Computed values

Crystal & Space group & System & Functional & Remark & Result \\
\hline
tetragonal Ir$_{2}$ThGe$_{2}$ & P4/nmm, no. 129 & neutral Th vacancy, 40 atoms per supercell & DFT (PBEsol) & - & density of states within about 0.4 eV of the Fermi level 0.497 states/eV per atom \\
Sn$_{2}$Ag$_{2}$Ba$_{3}$ & - & (001) film, approximately 8 Å thick, indexed in the ordered unit cell, with Si on the outermost Sn sites & hybrid DFT (HSE06) & - & calculated band gap 0.00 eV \\
hexagonal Zn$_{2}$Ni$_{3}$La & P6/mmm, no. 191 & neutral Zn-on-La antisite defect, pure-element reservoirs, 36-atom supercell & hybrid DFT (HSE06) & doubtful: it includes the strain energy of another functional's geometry & formation energy 0.33 eV \\
monoclinic AlIn$_{2}$Sr$_{2}$ & C2/m, no. 12 & neutral H at an interstitial site, 30 atoms per supercell & DFT (r2SCAN) & - & density of states within about 0.4 eV of the Fermi level 0.452 states/eV per atom \\
orthorhombic Rh$_{2}$Mo & Pnma, no. 62 & (100) slab, slab thickness = 7.1 Å & hybrid DFT (HSE06) & doubtful: it includes the strain energy of another functional's geometry & surface energy 2.87 J/m2 \\
orthorhombic CuAgF$_{3}$ & Pnma, no. 62 & - & SevenNet-0 (machine-learned potential) & - & formation energy -1.28 eV/atom \\
Sn$_{3}$Se$_{2}$S$_{4}$ & - & sheet & DFT (PBEsol) & - & electron affinity 5.20 eV \\
triclinic Sn$_{3}$Hg$_{2}$CdAg$_{6}$S$_{6}$Se$_{6}$ & P1, no. 1 & - & WC & doubtful: it includes the strain energy of another functional's geometry & energy of mixing from Ag2HgSnS2Se2 and Ag2CdSnS2Se2 in the P1 structure -0.420 meV/atom \\